Simulation summary

formula, space group, system, method, remark, result
4H-SiC, P63mc, "Tc on Si's site, on the quasi-cubic site of Si, net spin 2 μB at charge +1 and 1 μB at charge 0", HSE06, "such barriers missed their lab check, and real ones can be far lower", Marcus capture barrier (electron capture at charge +1) 1.57 eV; classical capture barrier from the configuration-coordinate curves (hole capture at charge 0) 1.78 eV; Marcus capture barrier (hole capture at charge 0) 1.85 eV
the gas-phase dissociative electron attachment e⁻ + SrH2 → SrH + H⁻, -, -, ωB97M-V//ωB97X-D3(BJ), not checked against measurements, thermochemical threshold energy at 0 K 1.76 eV